MgAgAlSe3 (space group Cm), -2% uniaxial strain along [010]
functional: evGW0@r2SCAN
theoretical E_gap: 2.30 eV

V9Se8 (space group P1)
functional: HSE
theoretical E_gap: 0.00 eV

CuAuSn6 (space group R-3)
functional: r²SCAN
theoretical E_gap: 0.00 eV

MoO2 (space group Pa-3), +3.6% shear strain between [001] and [110]
functional: HSE
theoretical E_gap: 0.00 eV

CuZnGa2 (space group Cmcm), -3% biaxial strain in the (010) plane
functional: MS0
theoretical E_gap: 0.00 eV

Si13C (space group Imm2)
functional: GGA-PBEsol
theoretical E_gap: 0.00 eV

CuTa2O6 (space group P-42_1m)
functional: TPSSh
theoretical E_gap: 1.58 eV
experiment: CuTa2O6 (phase not stated): band gap = 2.4 eV (approximate)

TiSn3SSe7 (space group P3m1), pressure: 1 GPa
functional: AM05
theoretical E_gap: 0.00 eV

La2Ni3ZnSb4 (space group P-4m2), -0.5% uniaxial strain along [110]
functional: GGA-PBEsol
theoretical E_gap: 0.00 eV

KClF6 (space group R-3m), biaxially strained by +1.6% in the (11-20) plane
functional: DSH
theoretical E_gap: 7.08 eV

Ir6Al5Si (space group Cmmm), at the lattice parameters of Co6Al5Si
functional: HSE
theoretical E_gap: 0.00 eV

CuBiO2 (space group P2_1/m)
functional: HSE06+D3(BJ)
theoretical E_gap: 1.83 eV